At the HLE17 level, monoclinic TcSrO3(100) surface (C2/m, monoclinic) (18.2 Å slab) shows a conduction band minimum below the vacuum level of 4.47 eV. According to r2SCAN meta-GGA, a freestanding sheet of Pt3TeSe5 (remark: doubtful) has a conduction band minimum below the vacuum level of 4.47 eV. According to DFT-LDA, a freestanding sheet of monoclinic Bi2SbGaTe6 (Pm, monoclinic) (1-layer slab) (remark: doubtful) has a conduction band minimum below the vacuum level of 4.87 eV. At the r2SCAN meta-GGA level, trigonal ZnCd5S2Se4(10-10) surface (P31m, trigonal) (18.9 Å slab) shows a conduction band minimum below the vacuum level of 4.34 eV. At the optB86b-vdW level, a (001)-oriented film of NaSbS2 (sodium metathioantimonite) (around 11 angstroms thick, outermost sodium swapped out for silver) shows a conduction band minimum below the vacuum level of 4.84 eV. According to r²SCAN+D4, the (110) surface of MgCd4O5 (I4/mmm) (9.3 Å film) has a conduction band minimum below the vacuum level of 4.22 eV. At the r2SCAN meta-GGA level, the (11-20) surface of MgPtO3 (R3c) (5.2 Å film) shows a conduction band minimum below the vacuum level of 6.10 eV. At the r²SCAN+rVV10 level, rhombohedral PbZnF6(11-20) surface (R-3, rhombohedral) (13.1 Å slab) shows a conduction band minimum below the vacuum level of 7.01 eV. According to PBE0@PBE, the (11-20) surface of Ba2TlPCl2 (P-6m2) (4.4 Å film) has a conduction band minimum below the vacuum level of 1.89 eV. At the HSE06@PBE level, the (010) surface of MgZnO2 (Pmc21) (11.2 Å film) shows a conduction band minimum below the vacuum level of 3.07 eV. At the DFT-LDA level, a freestanding sheet of rhombohedral BSe (boron monoselenide) (R-3m, rhombohedral) (1-layer slab) shows a conduction band minimum below the vacuum level of 3.00 eV. At the EV93 level, monoclinic Al5P4Sb(010) surface (Cm, monoclinic) (7.9 Å slab) shows a conduction band minimum below the vacuum level of 3.84 eV.